Ir(111)-(2×2) with 0.25 ML of O in fcc sites, surface Ir atom (bonded to H and 9 Ir; 1.2 Å below the adsorbate-free surface's top heavy atom) beside reacted PH3 (split into HP (on Ir and O), OH (with O from the slab, with no bond to the surface) and H (on Ir)), at a coverage of 0.98/nm² by r2SCAN+rVV10 (remark: other products may be lower) -> interatomic distance between bonded Ir and H atoms 1.84 Å, length of the shortest iridium–iridium bond 2.68 Å, length of the longest iridium–iridium bond 2.77 Å